Computed values

Sn2PtS4Se2 in Cm, sheet, 1 layer by rev-vdW-DF2 (remark: doubtful) -> ionization potential 6.26 eV
InCuHfSe3 in #11 by PET-OMat-S (machine-learned potential) -> bulk modulus B_0 34 GPa
Tl2LiAgBr2Cl2 in #25 by BEEF-vdW -> average volume per atom 31.0 Å³/atom
(1 1 0)-oriented LiTlHgTe2 surface in #12, 8.6 Å film by N12 -> electron affinity (EA) 3.21 eV
Ag6InAl in R-3, (11-20) surface, 7.6 Å film by r2SCAN+SOC -> near-Fermi-level density of states (DOS, window half-width ≈ 0.2 eV) 0.328 states/eV per atom
NbN in #189, Ta atom occupying a Nb lattice site (3-fold site), 1 in 18 by DFT (PBEsol) -> energy of substitution -0.01 eV
(1 0 0)-oriented Y2ScIn2 surface in #127, 15.6 Å film by r2SCAN meta-GGA -> workfunction 3.39 eV
MgZr3N4 in I4/mmm, (100) surface, 4.5 Å film by DFT (PBEsol) (remark: doubtful) -> near-Fermi-level density of states (DOS, window half-width ≈ 0.2 eV) 0.326 states/eV per atom
Zr4Ni7PdSb4 in #36, far pair by PET-MAD-S 1.6 (machine-learned potential) -> energy of the pair relative to the two isolated defects -0.045 eV
Ga4As3Bi in C2, Zn substituting for Ga (next to 2 As and 2 Bi), 1 in 24 by CAM-B3LYP (remark: doubtful) -> computed max. energy gap near E_F 1.587 eV, computed energy gap between occupied and unoccupied states 1.587 eV
LaYRh4Si4 in #65, Ga atom occupying a Si lattice site (site 1 of 2), 1 in 12 by r2SCAN+SOC -> near-Fermi-level density of states (DOS, window half-width ≈ 0.4 eV) 0.448 states/eV per atom
HfGeO4 in P-421m by MACE-MPA-0 (machine-learned potential) -> bulk modulus B_0 187 GPa; vs experimental value: HfGeO4 (I41/a): bulk modulus 242 GPa
(10-10)-oriented InNiF6 surface in #148, 4.4 Å film by DFT (PBEsol) -> specific surface energy 0.38 J m⁻²
FeCo3 in #139, neutral vacancy on the Fe sublattice, 32-atom cell, Co-rich by HSE06 hybrid DFT (remark: doubtful: it includes the strain energy of another functional's geometry) -> energy of formation 0.11 eV
Y2Sc2CSb2 in #139 by DFT (PBEsol) -> C33 176.6 GPa, C44 27.41 GPa, Poisson's ratio ν_H in the Hill approximation 0.265, polycrystalline longitudinal sound velocity 5.154 km s⁻¹, transverse elastic wave velocity in the polycrystal 2.915 km s⁻¹, θ_D from elastic constants 345.3 K
ZrS3 in #11, atomically thin sheet, 1 layer by CHGNet 0.3.0+D3(BJ) (machine-learned potential) -> cleavage energy 0.44 J m⁻²